Crystal & Symmetry & Theory & Result \\
\hline
KMn2O(HPO4)(PO4) & P21/m & r2SCAN+U & average QTAIM charge of K 0.88 e; average QTAIM charge of Mn 1.92 e; average QTAIM charge of H 0.66 e; average QTAIM charge of P 3.88 e; average QTAIM charge of O -1.46 e \\
BaMgAu₂Ga & I4̄m2 & r²SCAN & average QTAIM charge of Ba 1.31 e; average QTAIM charge of Mg 1.50 e; average QTAIM charge of Au -1.47 e; average QTAIM charge of Ga 0.13 e \\
HfMn3 & P3m1 & r²SCAN & average QTAIM charge of Hf 1.20 e; average QTAIM charge of Mn -0.40 e \\
Sr3Zn8Al3 & Immm & r²SCAN & average QTAIM charge of Sr 1.31 e; average QTAIM charge of Zn -0.58 e; average QTAIM charge of Al 0.22 e \\
SrCa₂LaPd & P4/mmm & r²SCAN & average QTAIM charge of Sr 0.72 e; average QTAIM charge of Ca 1.15 e; average QTAIM charge of La -0.06 e; average QTAIM charge of Pd -2.96 e \\
rock salt ScS & Fm3̄m & r²SCAN & average QTAIM charge of Sc 1.63 e; average QTAIM charge of S -1.63 e \\
CaHfZn & P4/nmm & r²SCAN & average QTAIM charge of Ca 1.12 e; average QTAIM charge of Hf 0.71 e; average QTAIM charge of Zn -1.80 e \\
3c-Fe₇Se₈ & - & r²SCAN & average QTAIM charge of Fe 1.00 e; average QTAIM charge of Se -0.87 e \\
Ga₂₇As₂₆N & F4̄3m & r²SCAN & average QTAIM charge of Ga 0.79 e; average QTAIM charge of As -0.77 e; average QTAIM charge of N -1.48 e \\
Co₂Zn & C2/m & r²SCAN & average QTAIM charge of Co -0.04 e; average QTAIM charge of Zn 0.08 e \\
SrSnAs & P4/nmm & r2SCAN+rVV10 & average QTAIM charge of Sr 1.43 e; average QTAIM charge of Sn 0.02 e; average QTAIM charge of As -1.46 e \\
Zr₅Ru₄Cu & P4/mmm & r²SCAN & average QTAIM charge of Zr 1.51 e; average QTAIM charge of Ru -1.58 e; average QTAIM charge of Cu -1.20 e \\
La₅Y₃ & Cmmm & r²SCAN & average QTAIM charge of La -0.05 e; average QTAIM charge of Y 0.08 e \\
Ca₂TaWO₆ & P2₁/m & r2SCAN+U & average QTAIM charge of Ca 1.60 e; average QTAIM charge of Ta 2.95 e; average QTAIM charge of W 2.06 e; average QTAIM charge of O -1.37 e \\
V2CuZn & Pmma & r²SCAN & average QTAIM charge of V 0.30 e; average QTAIM charge of Cu -0.44 e; average QTAIM charge of Zn -0.16 e \\
K₂CuP₃S₉ & P2₁/c & r2SCAN+rVV10 & average QTAIM charge of K 0.86 e; average QTAIM charge of Cu 0.53 e; average QTAIM charge of P 1.66 e; average QTAIM charge of S -0.80 e \\
Rb₄CuGe₂O₇ & P1̄ & r2SCAN+U & average QTAIM charge of Rb 0.86 e; average QTAIM charge of Cu 1.06 e; average QTAIM charge of Ge 2.38 e; average QTAIM charge of O -1.32 e \\
BiSnSe & R3m & r2SCAN+rVV10 & average QTAIM charge of Bi 0.05 e; average QTAIM charge of Sn 0.80 e; average QTAIM charge of Se -0.85 e \\
Y₁₀Al₄Ge₁₁ & C2/m & r²SCAN & average QTAIM charge of Y 1.57 e; average QTAIM charge of Al 0.53 e; average QTAIM charge of Ge -1.62 e \\
Cu₈AgAl₄ & Pmm2 & r²SCAN & average QTAIM charge of Cu -0.71 e; average QTAIM charge of Ag -0.25 e; average QTAIM charge of Al 1.48 e \\
In₂PaCl₆ & P2₁/c & r2SCAN+rVV10 & average QTAIM charge of In 0.82 e; average QTAIM charge of Pa 2.47 e; average QTAIM charge of Cl -0.68 e \\
Tl3ScPu2S6 & C2/m & r2SCAN+rVV10 & average QTAIM charge of Tl 0.60 e; average QTAIM charge of Sc 1.87 e; average QTAIM charge of Pu 1.80 e; average QTAIM charge of S -1.21 e \\
C₄H₁₄N₂O₆P₂Zn₂ & P2₁/c & r2SCAN+rVV10 & average QTAIM charge of N -1.16 e; average QTAIM charge of H 0.05 e; average QTAIM charge of Zn 1.34 e; average QTAIM charge of C 0.17 e; average QTAIM charge of P 3.68 e; average QTAIM charge of O -1.52 e \\
MnTi₅Te₁₀ & P1̄ & r2SCAN+rVV10 & average QTAIM charge of Mn 0.93 e; average QTAIM charge of Ti 1.46 e; average QTAIM charge of Te -0.82 e \\
La₆Ru₂RhPt & R3 & r²SCAN & average QTAIM charge of La 1.14 e; average QTAIM charge of Ru -1.71 e; average QTAIM charge of Rh -1.67 e; average QTAIM charge of Pt -1.73 e \\
RbTl₂PaTe₄ & P2/m & r2SCAN+rVV10 & average QTAIM charge of Rb 0.75 e; average QTAIM charge of Tl 0.49 e; average QTAIM charge of Pa 1.88 e; average QTAIM charge of Te -0.90 e \\
Ni₉CuGa₂ & P4/mmm & r²SCAN & average QTAIM charge of Ni -0.11 e; average QTAIM charge of Cu 0.04 e; average QTAIM charge of Ga 0.46 e \\
Nd4Bi3 & I-43d & r2SCAN+rVV10 & average QTAIM charge of Nd 1.27 e; average QTAIM charge of Bi -1.70 e \\
SrPd6Ge4 & P-6m2 & r²SCAN & average QTAIM charge of Sr 1.38 e; average QTAIM charge of Pd -0.37 e; average QTAIM charge of Ge 0.20 e \\
PrB₂O₄Cl & P1̄ & r²SCAN & average QTAIM charge of Pr 2.32 e; average QTAIM charge of B 2.43 e; average QTAIM charge of O -1.61 e; average QTAIM charge of Cl -0.76 e \\
C18H3BF12 & Aea2 & r2SCAN+rVV10 & average QTAIM charge of C 0.31 e; average QTAIM charge of H 0.15 e; average QTAIM charge of B 2.07 e; average QTAIM charge of F -0.68 e \\
NaMgHgF₅ & C2/c & r²SCAN & average QTAIM charge of Na 0.91 e; average QTAIM charge of Mg 1.79 e; average QTAIM charge of Hg 1.28 e; average QTAIM charge of F -0.80 e \\